Task: estimate the DFT (PBEsol) result for KAgSb2S4 [C2] (remark: doubtful).
Answer: ε_∞ (isotropic average) 8.673 and polarization-averaged long-wavelength refractive index 2.945

Q: What does DFT (PBEsol) give for ordered Cs₀.₅K₀.₅HF₂ [I422]?
A: The ε_∞ (isotropic average) is 2.039, the polarization-averaged long-wavelength refractive index is 1.428 and the extraordinary minus ordinary refractive index is -0.012.